Computed values

## pyrochlore Sn2Dy2O7
r²SCAN results
highest phonon frequency ω_max: 769 cm⁻¹
average phonon frequency: 344 cm⁻¹
TD derived from the average phonon frequency: 659 K
largest phonon band gap: 21 cm⁻¹
vibrational energy at 0 K: 63.9 meV per atom
specific heat capacity at constant volume cV (T = 298 K): 0.316 kJ/(kg K)

## trigonal W2NaRb3O8 (P-3m1, no. 164)
r²SCAN results
highest phonon frequency ω_max: 954 cm⁻¹
maximum longitudinal phonon frequency at the Gamma point: 953 cm⁻¹